First-principles data

Crystal	Symmetry	Case	Method	Remark	Surface energy [J/m2]
(11-20)-oriented Pt6Ba2GeAs surface	R-3m	10.0-Å-thick slab	PET-MAD-S 1.6 (machine-learned potential)	-	1.0
(010)-oriented ordered Hg0.5Zn0.5S surface	Pna21	11.9-Å-thick slab	GGA-PBEsol	-	0.3
(110)-oriented NiAuSb surface	F-43m	6.4-Å-thick slab	HISS+SOC	doubtful: it includes the strain energy of another functional's geometry	1.0
(11-20)-oriented CdYCsBr6 surface	P312	3.6-Å-thick slab	optB88-vdW	doubtful: it includes the strain energy of another functional's geometry	0.2
MgV2Rh3	P4/mmm	(110) surface, 8.0 Å film	SevenNet-0 (machine-learned potential)	-	1.9
CsAgTeCl6	P312	(11-20) surface, 3.5 Å film	LDA	doubtful: it includes the strain energy of another functional's geometry	0.3
(110)-oriented VCsSe3 surface	C2221	6.5-Å-thick slab	LDA	doubtful: it includes the strain energy of another functional's geometry	0.2
(110)-oriented In2MgSr3 surface	P4/mmm	5.7-Å-thick slab	PET-OMat-S (machine-learned potential)	-	0.4